According to r²SCAN+rVV10, monoclinic NbPbRbS<sub>4</sub> (P2<sub>1</sub>/m) has a field gradient Vzz (Rb) of -1.25 ×10²¹ V/m², a field gradient's asymmetry (Rb) of 0.71, a quadrupole coupling size (Rb) of 4.04 MHz, a highest NQR line (Rb) of 2.19 MHz, a field gradient Vzz (Pb) of 19.9 ×10²¹ V/m² and a field gradient's asymmetry (Pb) of 0.26.

According to r²SCAN+rVV10, monoclinic Br<sub>4</sub>Cl<sub>2</sub>In<sub>2</sub>Zr (C2/m) has a field gradient Vzz (In) of -1.47 ×10²¹ V/m², a field gradient's asymmetry (In) of 0.21, a quadrupole coupling size (In) of 27.5 MHz, a highest NQR line (In) of 4.56 MHz, a field gradient Vzz (Zr) of -6.00 ×10²¹ V/m² and a field gradient's asymmetry (Zr) of 0.20.